Computed values

crystal, system, theory, remark, E_seg relative to a substitutional site in bulk CuAl2 (negative if bound) [eV]
"theta-phase CuAl2, (101)[010] symmetric tilt GB, Mg on Al site", "substitutional at the most open Al site, one solute per 0.92 nm²", r2SCAN, not checked against measurements; a lower structure of the clean boundary exists, -0.28